Calculations on rhombohedral Rb2AuCl in R-3m, No. 166 with SevenNet-l3i5 (machine-learned potential) yield a softest optical mode frequency at q = 0 (negative if unstable) of 44.02 cm^-1.

Calculations on rhombohedral In2Al5Sb4As3 in R3m, No. 160 (under 1 GPa pressure) with PET-OMAD-S+D3(BJ) (machine-learned potential) yield a softest optical mode frequency at q = 0 (negative if unstable) of 24.42 cm^-1.

Calculations on PbSn2S3 in Immm with DFT (PBEsol) yield a softest optical mode frequency at q = 0 (negative if unstable) of -32.83 cm^-1.

Calculations on Ti4C5 in I4/m with MACE-MPA-0 (machine-learned potential) yield a softest optical mode frequency at q = 0 (negative if unstable) of 228.4 cm^-1.